DFT results

Compound	Space group	Method	Largest spin magnetic moment in an atom-centered sphere [Bohr magnetons]	E(best non-AM order) − E(best AM order) [meV per magnetic atom]
Ba3IrLaO9Ru	P6_3mc	DFT (r2SCAN)	1.12	-13